| crystal | symmetry | system | theory | calculated E_gap [eV] |
|---|---|---|---|---|
| Ga₃Al₂PSb₄ | R3m | - | GGA-PBEsol | 0.0 |
| Ga₂Al₂NP₃ | Cm | +2% biaxial strain in the (100) plane | TASK | 1.4 |
| KTiSe₂ | C2/c | - | PBEsol+DMFT | 0.0 |
| Hf₃Zr₃GaBi₂ | P6̄2m | +3% biaxial strain in the (11-20) plane | GGA-PBEsol | 0.0 |